DFT results

crystal	symmetry	functional	bulk modulus [GPa]
tetragonal VAsO5	P4/nmm	PET-OMat-S+D3(BJ) (machine-learned potential)	60
CsRbAuAs	Ama2	DFT (PBEsol)	19
tetragonal Mg2SiTe4	I-42m	PET-MAD-S 1.6 (machine-learned potential)	24
tetragonal SrCa2LaRu	P4/mmm	DFT (PBEsol)	33
rhombohedral MgBe2Zn2S5	R3m	DFT (PBEsol)	78
Ir2Cu2Ni	C2/m	PET-OMat-S (machine-learned potential)	217
orthorhombic Mo3Rh5	Amm2	PET-MAD-S 1.6 (machine-learned potential)	229
monoclinic K4H4TeSSe2	Cm	PET-OMat-S+D3(BJ) (machine-learned potential)	14
tetragonal Ti2MoSn	P4/mmm	PET-OMat-S (machine-learned potential)	133
orthorhombic LiInS	Cmcm	PET-MAD-S 1.6 (machine-learned potential)	36
triclinic Li2TlBiI4Br2	P1	DFT (PBEsol)	12
hexagonal TiNiAl	P63/mmc	HSE06 hybrid DFT	147
Cu2ZnSiS2Te2	Fmm2	DFT (PBEsol)	70
tetragonal Ru2NiGa	P4/mmm	HSE06 hybrid DFT	259
RbK2NaI4	P2/m	DFT (PBEsol)	13
Zr2TiPt	P4/mmm	DFT-LDA	150